Computed values

crystal  functional  remark  result
amorphous Si24C31N28H17 (2.138 g/cc)  r2SCAN meta-GGA  a learned potential made the glass  static relative permittivity 7.76
amorphous Si0.84Al0.16O0.608N0.875  r2SCAN meta-GGA  a learned potential made the glass  static relative permittivity 7.39
amorphous Al77Hf23 oxynitride with 49% N  r2SCAN+rVV10  a learned potential made the glass  mass density ρ_m 5.091 g/cm³; Young's modulus 180 GPa; cation coordination number (mean) 4.60; average nearest-neighbor bond length 1.938 Å; energy of formation ΔE_f -2.33 eV/atom
amorphous 89Ga2O3-11In2O3 (mol%)  r2SCAN meta-GGA  a learned potential made the glass  static relative permittivity 11.6
amorphous Al62Lu38 oxide  r2SCAN+rVV10  a learned potential made the glass  mass density ρ_m 5.781 g/cm³; Young's modulus 122 GPa; cation coordination number (mean) 5.12; average nearest-neighbor bond length 2.007 Å; energy of formation ΔE_f -3.42 eV/atom
amorphous As13Ge5Te82  r2SCAN+rVV10  a learned potential made the glass  mass density ρ_m 5.586 g/cm³; Young's modulus 19.6 GPa; average atomic coordination 2.41; average nearest-neighbor bond length 2.762 Å; energy of formation ΔE_f 0.115 eV/atom
amorphous 76.5ZnO-9.3In2O3-14.2MgO (mol%)  r2SCAN meta-GGA  a learned potential made the glass  static relative permittivity 11.7
amorphous Ge32Sb12Se56  r2SCAN meta-GGA  a learned potential made the glass  static relative permittivity 17.6
amorphous Si27Te73 oxide  r2SCAN+rVV10  a learned potential made the glass  mass density ρ_m 4.779 g/cm³; Young's modulus 44.6 GPa; cation coordination number (mean) 4.02; average nearest-neighbor bond length 1.873 Å; energy of formation ΔE_f -1.57 eV/atom
amorphous 49ZnO-21.1In2O3-15Ga2O3-15SiO2 (mol%)  r2SCAN meta-GGA  a learned potential made the glass  static relative permittivity 12.8
amorphous Ge37Se42S21  r2SCAN meta-GGA  a learned potential made the glass  static relative permittivity 9.84
amorphous Si0.35Al0.26Mg0.23B0.16O0.669N0.594  r2SCAN meta-GGA  a learned potential made the glass  static relative permittivity 8.14
amorphous Ge9Se61Te30  r2SCAN with HSE06's shift  a learned potential made the glass  refractive index at 1550 nm 3.371
amorphous Hf83Ta17 oxide  r2SCAN with HSE06's shift  a learned potential made the glass  calculated Tauc optical gap 5.07 eV; refractive index at 633 nm 2.092
amorphous Si20C51H29 (2.230 g/cc)  r2SCAN+rVV10  a learned potential made the glass  Young's modulus 155 GPa; average atomic coordination 3.65; average nearest-neighbor bond length 1.760 Å; energy of formation ΔE_f 0.237 eV/atom; hydrostatic pressure 3.8 GPa
amorphous 78.6In2O3-10.7SiO2-10.7ZnO (mol%)  r2SCAN with HSE06's shift  a learned potential made the glass  refractive index at 633 nm 2.105